Calculated properties

reaction Zr(MeCp)2* → Zr(cyclo[C(CH3)CHCCHCH])(MeCp)* + H* on Al-terminated D023-ZrAl3(110) by harmonic transition-state theory on optB88-vdW//rev-vdW-DF2 (remark: the same calculation in rev-vdW-DF2 missed its lab check on barriers; the barrier may be too low, as DFT didn't follow the whole path) -> log10 of the forward rate constant in s⁻¹ at 200 °C 6.4, log10 of the forward rate constant in s⁻¹ at 300 °C 7.6, log10 of the forward rate constant in s⁻¹ at 400 °C 8.5